DFT results

Q: What does r²SCAN+rVV10 give for the reaction SiCl2(g) → SiCl2* (addition to dangling bonds; the Si atom bridges the two sites) at two bonded surface atoms (bare Si and bare Si) on Si(110) surface with its remaining dangling bonds terminated by H (1.25 nm² slab cell) (remark: this method missed its lab check on barriers; no saddle was found)?
A: The barrier height with respect to the start of the path is 0.00 eV.

Q: What does HSE06-D3(BJ)//r²SCAN+rVV10 with a ωB97M-V cluster correction give for the etch step (*O)2SiF2 + CH2F2(g) → (*O)SiF3 + *OCH2F (CH2F2 breaking the Si-O back bond; once the site has reacted with 1 HF) on OH-terminated SiO₂(101) (α-cristobalite, single silanols, 4.9 OH nm⁻²) (periodic slab with a lateral area of 1.63 nm²) (remark: r2SCAN+rVV10 missed its lab check on barriers)?
A: The ΔE‡ relative to the adsorbed reactants is 2.46 eV, the E_TS (relative to separated reactants) is 2.14 eV, the reverse barrier is 2.20 eV and the largest energy rise from any state to a later one on the reaction profile (overall barrier) is 2.46 eV.

Q: What does RPBE//r²SCAN+rVV10 give for the etch step F2(g) → F (on a further Si) + F (on its neighbour Si and a further Ge), with the surface's Si-Ge parted (the first reaction of F2 near the Si-Ge dimer bond of (*Ge)(*GeF)(*Si)SiF) on Si₀.₅Ge₀.₅(100) (2×1) reconstruction with one F on each atom of the dimers (bonded neighbors of one Si in the initial state: F (1.59 Å), Si (2.36 Å), Ge (2.39 Å), Ge (2.47 Å), lateral cell area 1.22 nm²) (remark: r2SCAN+rVV10 missed its lab check on barriers; another bond may react more easily; one random arrangement of the alloy)?
A: The intrinsic barrier from the adsorbed state is 0.10 eV, the E_TS relative to the separated reactants is 0.36 eV, the reverse barrier is 5.05 eV and the effective activation energy E_a,eff (largest uphill climb from any state to a later one) is 0.36 eV.